formula; system; functional; remark; ΔEr per H, empty vacancy (charge 0) + H2(g) → filled vacancy (charge +1), Fermi level at the conduction-band minimum, negative = exothermic [eV]; ΔEr per H, empty vacancy (charge +2) + H2(g) → filled vacancy (charge +1), Fermi level at the conduction-band minimum, negative = exothermic [eV]
an O vacancy holding one H in amorphous In-Al oxide (In:Al = 2:1); mean over sites; DFT (r2SCAN); "a learned potential made the glass; not checked against measurements"; -0.49; -0.04